First-principles data

r2SCAN+rVV10 run on Hf4MnCo3 (Im-3m) finished: G = 88 GPa, Young's modulus of elasticity = 223 GPa
r2SCAN+rVV10 run on rhombohedral Cs2HgRb2S2 (No. 166) finished: G = 9 GPa, Young's modulus of elasticity = 24 GPa
r2SCAN+rVV10 run on orthorhombic BeNa2S2 (No. 72) finished: G = 23 GPa, Young's modulus of elasticity = 59 GPa
DFT (r2SCAN) run on Fe5ZnAl9 (I4) finished: G = 90 GPa, Young's modulus of elasticity = 216 GPa